DFT results

With LAK + Boltzmann transport with a constant mean free path, we obtain for Sr [Im-3m] (relaxed using the r2SCAN functional) (remark: the same calculation in r2SCAN missed its lab check) an ordinary low-field Hall coefficient R_H at 295 K (negative for electrons) of -0.230 ×10⁻¹⁰ m³/C.

Calculations on a vacancy of Si in HfSiO4 [I41/amd] (charge 0, spin 1, about C1 symmetry, nucleus: O with 2 Hf at 1.97 Å, 2.38 Å from the atom with the most spin) with DD-PBE0 on HSE06 geometries (remark: a lower, rearranged state exists; the state is in doubt) yield a ¹⁷O hyperfine coupling (A_xx + A_yy + A_zz)/3 of -9.00 MHz, an electron–nuclear dipolar coupling constant T for ¹⁷O (A∥ = A_iso + 2T) of -4.69 MHz, an oxygen-17 quadrupole coupling constant (QCC) of -1.22 MHz and an atomic spin population (Voronoi partitioning) of 0.056 electrons.